{"formula": "Be4Te3S", "sg": "P-43m", "xc": "rSCAN", "energy of mixing from BeTe and BeS in the F-43m structure [meV/atom]": 73.33}